Crystal & Case & Theory & WBI of the Al–Sb bond to the leaving group & IAO net charge q(Al) of the central atom [e] & Charge of the departing Sb atom in the intrinsic atomic orbital basis [e] \\
\hline
first transition state in the aqueous cleavage of the Al-Sb bond of Al(OH)2(H2O)-SbH2 (a cluster model of AlSb) by acid hydrolysis with H3O⁺ & 3 further explicit waters, etchant at 1 mol/L, hydrolysis; at this point: Al-Sb breaks & ωB97M-V/SMD//B3LYP-D4 & 0.23 & 1.56 & -0.45 \\